Computed values

Sb2AsSe2 (C2/m, no. 12), 600 K by r2SCAN+rVV10 → cubic anharmonic force as a percentage of the harmonic force at classical thermal displacements 25, percentage contribution of four-phonon processes to the scattering of heat-carrying phonons 21, percentage of κ_lat carried by phonon coherences 16
Ni3PdSi4 (P21/m, no. 11), 600 K by r2SCAN meta-GGA → cubic anharmonic force as a percentage of the harmonic force at classical thermal displacements 26, percentage contribution of four-phonon processes to the scattering of heat-carrying phonons 6, percentage of κ_lat carried by phonon coherences 11
Ca2MnZrO6 (P21/c), at 600 K by r2SCAN+U → cubic anharmonic force as a percentage of the harmonic force at classical thermal displacements 19, percentage contribution of four-phonon processes to the scattering of heat-carrying phonons 15, percentage of κ_lat carried by phonon coherences 26
Ti2Rh (I4/mmm), at 600 K by r2SCAN meta-GGA → cubic anharmonic force as a percentage of the harmonic force at classical thermal displacements 14, percentage contribution of four-phonon processes to the scattering of heat-carrying phonons 9, percentage of κ_lat carried by phonon coherences 1
Y3ONTe2 (Pnma, no. 62), 300 K by r2SCAN meta-GGA → cubic anharmonic force as a percentage of the harmonic force at classical thermal displacements 15, percentage contribution of four-phonon processes to the scattering of heat-carrying phonons 7, percentage of κ_lat carried by phonon coherences 6
RbBe2P3O10 (C2/c, no. 15), 600 K by r2SCAN meta-GGA → cubic anharmonic force as a percentage of the harmonic force at classical thermal displacements 18, percentage contribution of four-phonon processes to the scattering of heat-carrying phonons 22, percentage of κ_lat carried by phonon coherences 38
YBiS3 (P21/m, no. 11), 300 K by r2SCAN+rVV10 → cubic anharmonic force as a percentage of the harmonic force at classical thermal displacements 19, percentage contribution of four-phonon processes to the scattering of heat-carrying phonons 5, percentage of κ_lat carried by phonon coherences 4
K4MnMo4O15 (P-3, no. 147), 300 K by r2SCAN+U → cubic anharmonic force as a percentage of the harmonic force at classical thermal displacements 15, percentage contribution of four-phonon processes to the scattering of heat-carrying phonons 16, percentage of κ_lat carried by phonon coherences 46